| Crystal | Space group | Case | Functional | Remark | Result |
|---|---|---|---|---|---|
| TiCo2Al5 | P2/m, #10 | - | r2SCAN meta-GGA | - | unit-cell parameter a 4.506 Å; b 5.579 Å; unit-cell parameter c 4.565 Å; calculated density 4.559 g/cm^3; nearest-neighbor distance averaged over all atoms 2.648 Å; average distance from Ti to its 12 nearest neighbors 2.685 Å |
| Co2NiCu | I-4m2 | (100) surface, 5.3 Å film | r2SCAN meta-GGA | - | calculated VBM–CBM gap 0.00 eV |
| Co2Hf3Si4(110) slab | C2/m, #12 | 3.6 Å film | DFT (PBEsol) | - | surface energy γ 2.28 J/m^2 |
| SnSiGeSe6 | C2 | - | PET-MAD-S 1.6+D3(BJ) (machine-learned potential) | - | mean atomic volume 27.4 Å³/atom |
| BaIr2Sn2 | P4/nmm | - | DFT (PBEsol) | - | K0 109 GPa |
| Ta2NbMoS8 | Pmm2 | Br substituting for S (next to 2 Mo and 1 Ta), 1 in 16 | PET-OMAD-S (machine-learned potential) | doubtful: it includes the strain energy of another functional's geometry | substitution energy E_sub 0.13 eV |
| LaYAsSb | R3m | (11-20) surface, 6.5 Å film | HSE12s | - | E_vac − E_CBM 3.60 eV |
| MnSn2O2Cl2 | C2/m, #12 | isolated sheet, 1 layer | r2SCAN+rVV10 | not the ground state | nearest-neighbor distance averaged over all atoms 2.248 Å; vertical height h between the lowest and highest atoms 3.556 Å; unit-cell parameter a 3.576 Å; b 12.03 Å |